When Nb5Rh4Au (P4/mmm) is calculated with DFT-r2SCAN, the electric field gradient V_zz at Au is -20.1 ×10²¹ V/m², the asymmetry parameter η of the Au EFG tensor is 0.00, the size of the Au NMR quadrupolar coupling C_Q is 266 MHz and the frequency of the uppermost Au NQR line is 133 MHz. When HgGa2Se2 (R-3m) is calculated with r²SCAN+rVV10, the electric field gradient V_zz at Hg is 1.16 ×10²¹ V/m², the asymmetry parameter η of the Hg EFG tensor is 0.00, the size of the Hg NMR quadrupolar coupling C_Q is 10.8 MHz and the frequency of the uppermost Hg NQR line is 5.42 MHz. We ran DFT-r2SCAN on LaRhIrAl5 (Imm2) and found that its electric field gradient V_zz at Ir is 1.74 ×10²¹ V/m², its asymmetry parameter η of the Ir EFG tensor is 0.31, its size of the Ir NMR quadrupolar coupling C_Q is 34.3 MHz and its frequency of the uppermost Ir NQR line is 17.4 MHz. We ran DFT-r2SCAN on tulameenite (FePt2Cu) and found that its electric field gradient V_zz at Pt is 12.1 ×10²¹ V/m² and its asymmetry parameter η of the Pt EFG tensor is 0.00. We ran DFT-r2SCAN on TaIrAl2 (P4/mmm) and found that its electric field gradient V_zz at Ir is 13.6 ×10²¹ V/m² and its asymmetry parameter η of the Ir EFG tensor is 0.00. When Y5Pd2Ag (I4/mcm) is calculated with DFT-r2SCAN, the electric field gradient V_zz at Pd is -5.18 ×10²¹ V/m², the asymmetry parameter η of the Pd EFG tensor is 0.20, the size of the Pd NMR quadrupolar coupling C_Q is 82.7 MHz, the frequency of the uppermost Pd NQR line is 24.6 MHz, the electric field gradient V_zz at Ag is 1.53 ×10²¹ V/m² and the asymmetry parameter η of the Ag EFG tensor is 0.00. When YAuSe2 (Pc) is calculated with DFT-r2SCAN, the electric field gradient V_zz at Au is -26.9 ×10²¹ V/m², the asymmetry parameter η of the Au EFG tensor is 0.73, the size of the Au NMR quadrupolar coupling C_Q is 356 MHz and the frequency of the uppermost Au NQR line is 193 MHz. When Au2SnGe (R-3m) is calculated with DFT-r2SCAN, the electric field gradient V_zz at Au is 3.16 ×10²¹ V/m², the asymmetry parameter η of the Au EFG tensor is 0.08, the size of the Au NMR quadrupolar coupling C_Q is 41.7 MHz and the frequency of the uppermost Au NQR line is 20.9 MHz.